Calculated properties

La (001) coating on Y-ended YB₂ (0001) (aluminium diboride structure) by r2SCAN+rVV10 → equilibrium interfacial distance d0 3.21 Å
tetragonal intermetallic Y₂ZrPt₂ (P4/mbm) by r2SCAN → main component Vzz of the EFG tensor at Pt 30.3 ×10²¹ V/m², Pt quadrupolar asymmetry parameter ηQ 0.57